Calculated properties

[PET-OMat-S (machine-learned potential)] PdNiSn2 (space group P-3m1) (remark: without LO-TO splitting): ω_max(Γ) = 229 cm^-1